| compound | space group | system | theory | remark | result |
|---|---|---|---|---|---|
| MgHf5Ir6 | Immm | (001) surface, 6.5 Å film | HSEsol | doubtful | density of states N(E) averaged over approximately EF ± 0.2 eV 0.517 states/eV per atom |
| Nb4B2SnAs | P-6m2 | - | SOGGA | - | density of states N(E) averaged over approximately EF ± 0.2 eV 0.405 states/eV per atom |
| PtPd₃P (platinum palladium phosphide) | C2/m | - | MVS | - | density of states N(E) averaged over approximately EF ± 0.2 eV 0.402 states/eV per atom |
| PdCuZnAl | - | (110) film, about 11 Å thick, with In for the outermost Al | PBEsol | - | density of states N(E) averaged over approximately EF ± 0.2 eV 0.325 states/eV per atom |
| WIrCo₂ intermetallic | Cmcm | (010) slab, 8.9 Å film | PBEsol | - | density of states N(E) averaged over approximately EF ± 0.2 eV 1.157 states/eV per atom; spin polarisation of the electronic states near the Fermi level -2.01 %; maximum site-projected spin moment 0.427 μ_B |
| Ir₈In intermetallic | I4/mmm | (100) slab, 8.2 Å film | PBEsol | - | density of states N(E) averaged over approximately EF ± 0.2 eV 1.422 states/eV per atom |
| Sc₂HfIn intermetallic | P4/mmm | (110) slab, 4.6 Å film | r²SCAN+SOC | - | density of states N(E) averaged over approximately EF ± 0.2 eV 0.956 states/eV per atom |
| V₃CrAl₂C₂ (vanadium chromium aluminum carbide) | P3m1 | (112̄0) slab, 4.3 Å film | PBEsol | - | density of states N(E) averaged over approximately EF ± 0.2 eV 0.546 states/eV per atom |